crystal & space group & theory & result \\
\hline
CrCo4Ga3 & No. 123 & r2SCAN & EFG tensor eigenvalue Vzz for Cr -1.78 ×10²¹ V/m²; (Vxx − Vyy)/Vzz at the Cr site 0.00; magnitude of the Cr quadrupole coupling constant 6.44 MHz; highest zero-field quadrupole resonance frequency of the Cr nuclei 3.22 MHz \\
Ba2ZnGa3 & No. 69 & r2SCAN & reflectance at 450 nm 42 %; reflectance at 550 nm 31 %; reflectance at 633 nm 53 %; reflectance at 650 nm 55 % \\
CmO2 & No. 225 & r2SCAN & unscreened Drude plasma frequency ħω_p 2.60 eV; lowest-energy plasmon 1.46 eV; extent of the optically clear region above the plasmon energy 0.16 eV; solar absorptance at zero transmittance 67 %; visible light transmittance of a 10 nm film 73 %; average interband contribution to Im(ε) in the 800–2500 nm range 3.5 \\
AgCuGeSe3 & Cc & r2SCAN shifted to the HSE06 gap & static refractive index n(0) 3.77; electronic dielectric constant 14.2; n(589 nm) 2.97; long-wavelength birefringence 0.322; Δn(589 nm) 0.505; direct-transition absorption onset at α = 1 × 10⁴ cm⁻¹ 0.46 eV \\
RbSmS2 & No. 166 & r2SCAN+rVV10 & electron band mass 0.55 m_e \\
LiBa3N & No. 194 & r2SCAN+rVV10 & electron occupation of the 5p subshell per barium atom 6.0; DOS-weighted average of E − EF over occupied Ba 5p states -14.18 eV; electron occupation of the 2p subshell per nitrogen atom 4.7; DOS-weighted average of E − EF over occupied N 2p states -2.25 eV \\
Ti6Pt7Ga16 & No. 225 & r2SCAN & enthalpy of formation -0.6 eV per atom \\
CaFe2SnO6 & R3 & r2SCAN+U & DOS effective mass md* of the conduction band 2.6 m_e; 300 K effective density of conduction-band states NC 1.1e+20 per cm³; gap to the next-higher conduction band in the same spin channel 0.10 eV; exchange splitting between the conduction band minima of the two spin channels 0.06 eV; hole mass 6.2 m_e; density-of-states mass md* for holes 8.7 m_e \\
Li2PbMgCl6 & No. 146 & r2SCAN & enthalpy of formation -1.9 eV per atom \\
Zr2Ni5Rh & No. 55 & r2SCAN & worst-axis resistivity scaling figure of merit ρ0 × λ 22.3 ×10⁻¹⁶ Ω m²; charge-current spin polarization Pj 2 % \\
Sc3As2Te & No. 139 & r2SCAN & elastic stiffness constant C11 151 GPa; elastic stiffness constant C12 66.4 GPa; elastic stiffness constant C13 28.1 GPa; elastic stiffness constant C33 196 GPa; elastic stiffness constant C44 41.8 GPa; elastic stiffness constant C66 80.9 GPa \\
Li5ScCl8 & No. 65 & r2SCAN shifted to the HSE06 gap & direct-transition absorption onset at α = 1 × 10⁴ cm⁻¹ 5.64 eV; calculated excess of the optical onset over the energy gap 0.10 eV; direct-transition absorption onset at α = 10 × 10⁴ cm⁻¹ 5.73 eV; α at 589 nm (direct transitions only) 0.00 per μm; maximum theoretical PV efficiency for a 0.5-micrometer-thick absorber (direct absorption only) 0.0 % \\
Pt7Ag4 & No. 12 & r2SCAN & Im ε_inter at ħω = 3 eV 9.7; Im ε_inter at ħω = 5 eV 4.8 \\
Li2AuVO2 & No. 164 & r2SCAN & average Bader charge of Li 0.88 e; average Bader charge of Au -0.71 e; average Bader charge of V 1.79 e; average Bader charge of O -1.42 e \\
MgIrIn4 & No. 51 & r2SCAN & density of states at the Fermi energy 0.30 per eV per atom \\
C12H14MgN4O10 & No. 2 & HSE06 & calculated direct band gap 4.85 eV; bandgap calculated with spin–orbit coupling (SOC) 4.69 eV \\